crystal & symmetry & system & theory & remark & energy of substitution [eV] \\
\hline
monoclinic ordered CdS$_{0.5}$Se$_{0.5}$ & Pm, #6 & copper incorporated on the cadmium sublattice (site 1 of 6), 1 of 12 replaced & PBEsol & - & 1.35 \\
tetragonal Cu$_{2}$ZnAsS$_{4}$ & I$\bar{4}$2m, #121 & chlorine incorporated on the sulfur sublattice, 1 of 16 replaced & HSE06 & doubtful: the cells may differ in a second way, such as a distortion that only some of them made, so their differences needn't come from the stated change & -1.57 \\
triclinic ZrSnS$_{2}$Se$_{2}$ & P$\bar{1}$, #2 & bismuth incorporated on the tin sublattice, 1 of 4 replaced & r2SCAN+rVV10 & - & 0.85 \\
SrB4O7 & Pmn21 & F substituting for O (site 3 of 4), 1 in 28 & r²SCAN & doubtful: the cell isn't fully relaxed & 3.88 \\
stannite Cu$_{2}$HgGeTe$_{4}$ & I$\bar{4}$2m, #121 & zinc incorporated on the mercury sublattice, 1 of 4 replaced & N12 & doubtful: it includes the strain energy of another functional's geometry & -0.37 \\
monoclinic RhCo$_{3}$PtAg & Cm, #8 & indium incorporated on the silver sublattice, 1 of 6 replaced & PBEsol & - & -0.76 \\
triclinic Ta$_{5}$Ni$_{4}$P$_{4}$ & P$\bar{1}$, #2 & aluminum incorporated on the nickel sublattice, 1 of 8 replaced & PET-OMat-S (machine-learned potential) & - & 0.96 \\
NiAs-type scandium monotelluride & - & vanadium incorporated on the scandium sublattice, 1 of 24 replaced & PET-OMat-S (machine-learned potential) & - & 2.10 \\
monoclinic ordered YSc$_{1.5}$In$_{0.5}$N$_{3}$ & P2/m, #10 & oxygen incorporated on the nitrogen sublattice (next to 4 Sc and 2 Y), 1 of 12 replaced & SevenNet-l3i5 (machine-learned potential) & - & -3.05 \\
tetragonal Sc$_{4}$RuIr$_{3}$ & I4/mmm, #139 & niobium incorporated on the scandium sublattice, 1 of 16 replaced & N12 & doubtful: it includes the strain energy of another functional's geometry & 0.64 \\
NbCu2Zn3 & P4/mmm & Cd substituting for Zn (14-fold site), 1 in 12 & HSE06 & - & 0.38 \\
monoclinic Hg$_{6}$SSe$_{5}$ & C2, #5 & iodine incorporated on the selenium sublattice (site 2 of 3), 1 of 15 replaced & r2SCAN+rVV10 & doubtful: it includes the strain energy of another functional's geometry & 0.59 \\